Q: What does r²SCAN+rVV10 give for PbCdS2 (space group Amm2, no. 38)?
A: The formation energy per atom is -0.60 eV per atom.